crystal	symmetry	theory	result
Ta2Nb2Mo3	R-3m	r2SCAN meta-GGA	interband ε2 (3 eV) 22; interband ε2 (5 eV) 20
BiICl2	C2/m	r2SCAN+rVV10	quadrupole coupling size (I) 656 MHz; highest NQR line (I) 196 MHz; field gradient Vzz (Cl) -10.3 ×10²¹ V/m²; field gradient's asymmetry (Cl) 0.29; quadrupole coupling size (Cl) 20.3 MHz; highest NQR line (Cl) 10.3 MHz
ThSbTe	P4/nmm	r2SCAN+rVV10	mean Bader charge (Th) 1.83 e; mean Bader charge (Sb) -0.69 e; mean Bader charge (Te) -1.14 e
Al7Ga4La3	C2/m	r2SCAN meta-GGA	colour CIELAB (L*) 83; colour CIELAB (a*) 1; colour CIELAB (b*) -1; colour CIELAB (C*) 1
Cs2AcPaS4	P2/m	HSE06 hybrid DFT	calculated band gap 0.0 eV
Ga2Pd7Y	I4/mmm	r2SCAN meta-GGA	mean Bader charge (Y) 1.74 e; mean Bader charge (Pd) -0.43 e; mean Bader charge (Ga) 0.64 e
Tc2Lu Laves phase	-	r2SCAN meta-GGA	colour CIELAB (L*) 83; colour CIELAB (a*) 2; colour CIELAB (b*) 3; colour CIELAB (C*) 3
TmDyK2S4	P2/m	r2SCAN+rVV10	electron effective mass 0.56 electron masses
C10H24BrN2NaO5	C2	r2SCAN+rVV10	shear modulus 6.8 GPa; Young's modulus 18.3 GPa; Poisson ratio 0.34; density 1.64 g/cm³; hydrostatic bulk modulus 19.4 GPa; universal anisotropy index 0.42
BiSr2SbSe5	Cmc21	r2SCAN+rVV10	field gradient Vzz (Bi) -10.6 ×10²¹ V/m²; field gradient's asymmetry (Bi) 0.01; quadrupole coupling size (Bi) 108 MHz; highest NQR line (Bi) 18.0 MHz; field gradient Vzz (Sb) -7.59 ×10²¹ V/m²; field gradient's asymmetry (Sb) 0.14
Ag3Zr3S8	R-3m	r2SCAN meta-GGA	reflectance (450 nm) 36 %; reflectance (550 nm) 32 %; reflectance (633 nm) 29 %; reflectance (650 nm) 29 %
Co2YB2	I4/mmm	r2SCAN meta-GGA	shear modulus 115 GPa; Young's modulus 276 GPa; Poisson ratio 0.20; density 6.45 g/cm³; hydrostatic bulk modulus 149 GPa; universal anisotropy index 0.37
BaSr2B2O6	C2/m	HSE06 hybrid DFT	calculated band gap 4.7 eV
Na3UF7	Cm	r2SCAN+U	nearest neighbours (U–F) 2.21 Å; nearest neighbours (Na–F) 2.24 Å
FeCrV4	C2/m	r2SCAN meta-GGA	bulk modulus 138 GPa
C8H7FO3	C2	r2SCAN+rVV10	elastic constant (C44) 3.5 GPa; elastic constant (C55) 7.4 GPa; elastic constant (C66) 1.9 GPa; elastic constant (C15) -1.3 GPa; elastic constant (C25) -1.1 GPa; elastic constant (C35) -4.2 GPa
Au3CuBa2Ge4	P-4m2	r2SCAN meta-GGA	electrons per atom (filled shells, Ge 4s) 1.7; band centre from the Fermi level (filled shells, Ge 4s) -8.27 eV; electrons per atom (filled shells, Ge 4p) 3.2; band centre from the Fermi level (filled shells, Ge 4p) -2.86 eV
Al3Pd2	I4/mmm	r2SCAN meta-GGA	wavelength (dip in reflectance) 730 nm; reflectance (dip in reflectance) 47 %
HfKON	Pca21	r2SCAN meta-GGA	mean Bader charge (K) 0.83 e; mean Bader charge (Hf) 2.36 e; mean Bader charge (O) -1.37 e; mean Bader charge (N) -1.82 e
FeC4PH12Br4	F-43m	r2SCAN+rVV10	mean Bader charge (Fe) 1.34 e; mean Bader charge (C) -0.78 e; mean Bader charge (P) 2.88 e; mean Bader charge (H) 0.09 e; mean Bader charge (Br) -0.54 e
NiTa4P	I422	r2SCAN meta-GGA	interband ε2 (3 eV) 19; interband ε2 (5 eV) 12
PdY2Si3	P6/mmm	r2SCAN meta-GGA	mean Bader basin volume (Y) 15.5 Å³; mean Bader basin volume (Pd) 23.8 Å³; mean Bader basin volume (Si) 20.6 Å³
strontium metaphosphate (SrP2O6)	P21	r2SCAN meta-GGA	mean Bader charge (Sr) 1.73 e; mean Bader charge (P) 3.88 e; mean Bader charge (O) -1.58 e
Cu2CaF6	I4/mmm	r2SCAN+U	magnetic moment 0.0 μB per atom
GaRu4Hf3	R-3m	r2SCAN meta-GGA	unscreened plasma energy of free electrons 3.99 eV; least unscreened plasma energy over polarisations 3.91 eV; lowest plasmon 15.39 eV; sunlight absorbed by an opaque piece 50 %; daylight through a 10 nm film 24 %; width of hyperbolic range 0.00 eV
Mo4Nb4Ta3	C2/m	r2SCAN meta-GGA	permittivity at 633 nm (ε1) -5.3; permittivity at 633 nm (ε2) 26
FeZnMg30O32	P4/mmm	r2SCAN+U	log moment slope with log volume 0.00; hydrostatic bulk modulus 168 GPa
ZnAu6Sb	P4/mmm	r2SCAN meta-GGA	interband ε2 (3 eV) 8.8; interband ε2 (5 eV) 5.3
Rh3RuHf4	I4/mmm	r2SCAN meta-GGA	nearest neighbours (Hf–Rh) 2.77 Å; nearest neighbours (Hf–Ru) 2.81 Å
YMnInS3	Cmcm	r2SCAN meta-GGA	magnetic moment 0.0 μB per atom
ReBi2O6	Aea2	HSE06 hybrid DFT	calculated band gap 0.0 eV
VMn2O9	P21	r2SCAN+U+rVV10	electron mass within layers 6.7 m_e; electron density of states mass 5.4 m_e; effective density of conduction states at 300 K 3.1e+20 per cm³; distance to the next conduction band of its spin 0.00 eV; hole mass 5.0 m_e; hole mass within layers 3.4 m_e